Simulation summary

We ran AFQMC on ordered Mg0.5Zn0.5O (#115) and found that its E_coh is 4.414 eV atom⁻¹.

When Ba2MgH6 (Fm-3m) is calculated with PBEsol, the volume per atom is 14.0 Å^3/atom.